Within r²SCAN+rVV10, a sheet of InSe [R3m] (1 layer) (remark: doubtful: it includes the strain energy of another functional's geometry) is found to have an enthalpy of formation of -0.6 eV/atom.
Within PET-OMat-S (machine-learned potential), CrHTi [Amm2] is found to have an enthalpy of formation of -0.1 eV/atom.
Pb<sub>3</sub>S<sub>3</sub>SnTe [P4/mmm] was studied in DFT-PBE, where its enthalpy of formation equals -0.4 eV/atom.
Within DFT (LDA), indium vanadate-III (remark: doubtful: it includes the strain energy of another functional's geometry) is found to have an enthalpy of formation of -2.3 eV/atom.
Ba<sub>2</sub>O<sub>6</sub>TiZr [P4/mmm] was studied in DFT-PBEsol, where its enthalpy of formation equals -3.3 eV/atom.
Within rSCAN, Al<sub>4</sub>Ga<sub>2</sub>InP<sub>8</sub>Sc [Pm] (remark: doubtful: it includes the strain energy of another functional's geometry) is found to have an enthalpy of formation of -0.7 eV/atom.
Within DFT (LDA), InGa4As5 [I-4] (remark: doubtful: it includes the strain energy of another functional's geometry) is found to have an enthalpy of formation of -0.3 eV/atom.
Ge<sub>2</sub>Si [Pmn2<sub>1</sub>] was studied in DFT (LDA), where its enthalpy of formation equals 0.0 eV/atom.
As measured, Ga2S3 (Cc) has a formation enthalpy of -122.8 kcal/mol (298 K). Within DFT (LDA), α′-gallium(III) sulfide [Cc] (remark: doubtful: it includes the strain energy of another functional's geometry) is found to have an enthalpy of formation of -0.7 eV/atom.
Within DFT-PBE, NiO<sub>12</sub>Ti<sub>3</sub>Y<sub>4</sub> [P-1] (remark: not the ground state) is found to have an enthalpy of formation of -3.0 eV/atom.
Within optB86b-vdW, ordered WSe<sub>0.5</sub>Te<sub>1.5</sub> [Pm] (remark: doubtful: it includes the strain energy of another functional's geometry) is found to have an enthalpy of formation of -0.2 eV/atom.
Cd<sub>2</sub>GeO<sub>6</sub>Si [P2<sub>1</sub>/c] was studied in DFT-PBEsol, where its enthalpy of formation equals -1.7 eV/atom.
HfN<sub>3</sub>NbZr [I4mm] was studied in PET-OMat-S (machine-learned potential), where its enthalpy of formation equals -1.5 eV/atom.
As measured, GeSb2Te4 (phase not stated) has a formation enthalpy of -92 kJ/mol, or -0.136 eV/atom. GeSb2Te4 [R3m] was studied in PET-OMAD-S (machine-learned potential) (remark: doubtful: it includes the strain energy of another functional's geometry), where its enthalpy of formation equals -0.1 eV/atom.
Within DFT-r2SCAN, C<sub>2</sub>Si<sub>3</sub> [Cm] (remark: doubtful: it includes the strain energy of another functional's geometry) is found to have an enthalpy of formation of 0.5 eV/atom.
GeSi<sub>3</sub>TiZr [C2] was studied in DFT-r2SCAN, where its enthalpy of formation equals -0.5 eV/atom.